Compound  Symmetry  Case  Functional  Remark  Result
Ti2Ir2BiAs  Pm  N on As's site, site 1a at 0.99 0 0.51  r2SCAN with HSE06 band edges  further charges may be stable  number of unpaired spins in charge state 0 0.00; number of unpaired spins in charge state -1 1; number of unpaired spins in charge state -2 0.00; number of unpaired spins in charge state -3 1
Al4SiO8  C2/m  aluminum self-interstitial (Al_i)  r2SCAN with HSE06 band edges  further charges may be stable  number of unpaired spins in charge state +3 0.00; number of unpaired spins in charge state +2 1; number of unpaired spins in charge state +1 0.00
AgZnVO4  I-4  cobalt-for-zinc substitution (Co_Zn)  r2SCAN with HSE06 band edges  further charges may be stable  number of unpaired spins in charge state +2 5; number of unpaired spins in charge state +1 4; number of unpaired spins in charge state 0 3
CaP (calcium monophosphide)  P-62m  silicon-for-phosphorus substitution (Si_P), at (0, 0, 0.3) on a 2e lattice site  r2SCAN with HSE06 band edges  -  number of unpaired spins in charge state +1 2; number of unpaired spins in charge state 0 1; number of unpaired spins in charge state -1 0.00
Zn7P10  Fdd2  germanium-for-phosphorus substitution (Ge_P), 16b (0.05, 0.37, 0.6)  r2SCAN with HSE06 band edges  -  number of unpaired spins in charge state +1 0.00; number of unpaired spins in charge state 0 1; number of unpaired spins in charge state -1 0.00
ordered Cd0.5Zn0.5Se  Cm  zinc vacancy defect (v_Zn), site at 0.49 0 0.48, multiplicity 2, Wyckoff letter a  r2SCAN+rVV10 with HSE06 band edges  further charges may be stable  number of unpaired spins in charge state +2 0.00; number of unpaired spins in charge state 0 0.00; number of unpaired spins in charge state -1 1; number of unpaired spins in charge state -2 0.00
SrWO4 (strontium tungstate)  P4/nbm  oxygen vacancy defect (v_O)  r2SCAN with HSE06 band edges  -  number of unpaired spins in charge state +2 0.00; number of unpaired spins in charge state +1 1; number of unpaired spins in charge state 0 0.00; number of unpaired spins in charge state -1 1
Zn2GeSiP4  I-4  silicon vacancy defect (v_Si)  r2SCAN with HSE06 band edges  -  number of unpaired spins in charge state +2 0.00; number of unpaired spins in charge state +1 1; number of unpaired spins in charge state 0 0.00; number of unpaired spins in charge state -2 0.00; number of unpaired spins in charge state -3 1